Q: What does r2SCAN+rVV10 give for a single Mn adatom on Ag(111) under 1.5% of biaxial compression?
A: The d_min(adatom–Ag) at the lowest-energy adsorption site is 2.67 Å, the adatom height at the lowest-energy site, relative to the outermost atom of the clean surface is 2.06 Å, the net atomic charge from Bader analysis at the most stable site is 0.56 e, the adatom spin moment magnitude (Hirshfeld) at the preferred adsorption site is 5.06 Bohr magnetons and the hcp−fcc hollow-site energy difference is 0.007 eV.